DFT results

When Na4Cl3F (Pm-3m) is calculated with PBEsol (remark: doubtful: the cell and its end members may not have kept one structure), the ΔE_mix vs. Fm-3m NaF and Fm-3m NaCl is 80.49 meV atom⁻¹.